First-principles data

wurtzite AlN in P63mc, Ti on Al's site next to Zr on Al's site, charge 0, spin 1, about Cs symmetry, nucleus: Al with 4 N at 1.88 to 1.91 Å, 3.02 Å from the atom with the most spin, mean of 2 alike by r²SCAN on HSE06 geometries (remark: the ground state is unsure; the isotropic part lacks core polarization) -> a$_{iso}$(²⁷Al) 5.04 MHz, axial part b of the aluminum-27 hyperfine interaction (A∥ = A$_{iso}$ + 2b) 0.50 MHz